| compound | symmetry | case | method | remark | quadrupole interaction constant eQV_zz/h for zirconium-91 [MHz] |
|---|---|---|---|---|---|
| monoclinic ZrO2 | P21/c | Ti on Zr's site, charge +2, spin 1, about C1 symmetry, nucleus: Zr with 7 O at 2.02 to 2.33 Å, 2.33 Å from the atom with the most spin | PBEsol on HSE06 geometries | not checked against measurements; a lower, rearranged state exists | 25.8 |